At the PBE level, BaSrZrTiO₆ (Pm) shows a mean nearest-neighbour (NN) distance of zirconium for a coordination number of 5 of 2.073 angstrom.
According to r2SCAN, Zr₃ScB₂C₄ (Amm2) has a mean nearest-neighbour (NN) distance of zirconium for a coordination number of 5 of 2.338 angstrom.